1. amorphous ternary oxide containing gallium and zinc in a mole ratio of 1 to 5, O atom (neighbours Ga at 1.84 Å (which has 4 O), Zn at 1.88 Å (4 O), Zn at 1.91 Å (4 O)), defect-free, quenched sample 4, 1 eV broadening, energy scale calibrated to ZnO's measured peak: r2SCAN with a full core hole (remark: not checked against measurements; a learned potential made the glass) peak cross-section of the O K-edge absorption (1st of 2 peaks) 0.82 Mb, peak cross-section of the O K-edge absorption (2nd of 2 peaks) 1.16 Mb